Simulation summary

At the PBEsol+DMFT level, a neutral vanadium-site vacancy (v_V) (next to 1 S and 5 Se) in VWS2Se2 in P1 (simulation box of 24 atoms) shows a maximum long-time d-shell magnetic moment in the paramagnetic phase of 0.284 μ_B and a largest equal-time local magnetic moment of any d shell of 1.823 μ_B. According to PBEsol+DMFT, Cd replacing Mo (Cd_Mo) in D019 Co3Mo (substitution level 1/6) has a maximum long-time d-shell magnetic moment in the paramagnetic phase of 0.407 μ_B and a largest equal-time local magnetic moment of any d shell of 1.781 μ_B. At the PBEsol+DMFT level, VZrCN in R-3m shows a maximum long-time d-shell magnetic moment in the paramagnetic phase of 0.256 μ_B and a largest equal-time local magnetic moment of any d shell of 1.774 μ_B. At the PBEsol+DMFT level, a neutral Ge-on-Ti antisite defect (Ge_Ti) in Ni6TiGe in P4/mmm (simulation box of 32 atoms) shows a maximum long-time d-shell magnetic moment in the paramagnetic phase of 0.067 μ_B and a largest equal-time local magnetic moment of any d shell of 1.597 μ_B.